formula	symmetry	theory	remark	result
film of face-centered cubic Pt(111) on chalcopyrite AgAlTe₂(101)	-	r2SCAN+rVV10	-	shortest interatomic distance across the interface 2.35 Å; interfacial dipole 0.872 eV
P41212 SiO2(001) on F-43m BeSe(110)	-	r2SCAN+rVV10 with HSE06 band edges	-	VBO (SiO₂ − BeSe) -2.98 eV; CBO (SiO₂ − BeSe) 1.24 eV
Ge/In₀.₁₂₅Al₀.₂₅Ga₀.₆₂₅As interface on GaAs(110)	-	HSE06 + SOC	-	VBO (Ge − In₀.₁₂₅Al₀.₂₅Ga₀.₆₂₅As) 0.654 eV; calculated band gap of Ge 0.711 eV; calculated band gap of In₀.₁₂₅Al₀.₂₅Ga₀.₆₂₅As 1.50 eV
film of rhombohedral BaSnF₆(011̄2) on cubic Si(100), lattice match 3	-	r2SCAN+rVV10	-	work per unit area to separate the interface into two free surfaces 0.611 J/m2; shortest interatomic distance across the interface 1.80 Å; interfacial dipole -1.03 eV
film of hexagonal Ru(101̄0) on tetragonal BaO₂(001)	-	r2SCAN+rVV10	this method failed a lab check: work of separation	work per unit area to separate the interface into two free surfaces 2.77 J/m2
In₀.₄₃₇₅Ga₀.₅₆₂₅As₀.₄₃₇₅Sb₀.₅₆₂₅/In₀.₁₈₇₅Al₀.₆₈₇₅Ga₀.₁₂₅As₀.₁₂₅Sb₀.₈₇₅ interface on InAs(001)	-	HSE06 + SOC	-	CBO (In₀.₁₈₇₅Al₀.₆₈₇₅Ga₀.₁₂₅As₀.₁₂₅Sb₀.₈₇₅ − In₀.₄₃₇₅Ga₀.₅₆₂₅As₀.₄₃₇₅Sb₀.₅₆₂₅) 0.922 eV; VBO (In₀.₄₃₇₅Ga₀.₅₆₂₅As₀.₄₃₇₅Sb₀.₅₆₂₅ − In₀.₁₈₇₅Al₀.₆₈₇₅Ga₀.₁₂₅As₀.₁₂₅Sb₀.₈₇₅) 0.113 eV; calculated band gap of In₀.₄₃₇₅Ga₀.₅₆₂₅As₀.₄₃₇₅Sb₀.₅₆₂₅ 0.307 eV; calculated band gap of In₀.₁₈₇₅Al₀.₆₈₇₅Ga₀.₁₂₅As₀.₁₂₅Sb₀.₈₇₅ 1.34 eV
Fm-3m BaO(100) on Pbam Bi2Al4O9(001)	-	r2SCAN+rVV10	-	work per unit area to separate the interface into two free surfaces 0.798 J/m2; shortest interatomic distance across the interface 2.27 Å; interfacial dipole -1.67 eV
film of cubic YH₂(111) on hexagonal BN(0001)	-	r2SCAN+rVV10	this method failed a lab check: work of separation	work per unit area to separate the interface into two free surfaces 0.314 J/m2
Y₂IrTaO₇	Imma, #74	r²SCAN	-	optical dielectric constant calculated with r2SCAN 5.63
film of B1 MgO(100) on rhombohedral KSmS₂(101̄4)	-	r2SCAN+rVV10	-	work per unit area to separate the interface into two free surfaces 0.371 J/m2; shortest interatomic distance across the interface 2.82 Å; interfacial dipole 0.0104 eV
TiSi₂(021) (Cmcm) contact on antifluorite Na₂Te(110), lattice match 2	-	r2SCAN+rVV10 with HSE06 band edges	this method failed a lab check: a barrier's change between two metals on one substrate	Schottky barrier to the conduction band 0.816 eV; Schottky barrier to the valence band 1.90 eV
TmNi₂RuBe₂	Cmmm, #65	r²SCAN	4f moments left out	magnetic moment 0.00 Bohr magnetons per atom